DFT results

With harmonic transition-state theory on RPBE//rev-vdW-DF2, we obtain for the reaction Ru(hfac)2* + O* → Ru(hfac)* + CF3C(O)2CHC(CF3)O* on Ru(0001) (hfac: hexafluoroacetylacetonate) (remark: close to its periodic image, so may depend on the cell's size; only an estimate, as no saddle converged) a log10 of the forward reaction rate per site in s⁻¹ at unit coverages and 200 °C of -13.1, a log10 of the forward reaction rate per site in s⁻¹ at unit coverages and 300 °C of -8.3, a log10 of the forward reaction rate per site in s⁻¹ at unit coverages and 400 °C of -4.9 and a log10 of the site-normalized backward rate constant in s⁻¹ at unit coverages, 300 °C of 0.8.